DFT results

Within PBEsol on HSE06 geometries, Ge on Ga's site next to Mn on Ga's site in wurtzite GaN [P63mc] (charge 0, spin 5/2, about C1 symmetry, nucleus: Ga with 4 N at 1.89 to 2.01 Å, 3.18 Å from the atom with the most spin) (remark: the isotropic part lacks core polarization) is found to have an isotropic hf interaction constant a of ⁶⁹Ga of 13.9 MHz and a ⁶⁹Ga anisotropic hyperfine parameter b (A∥ = a + 2b) of 0.58 MHz.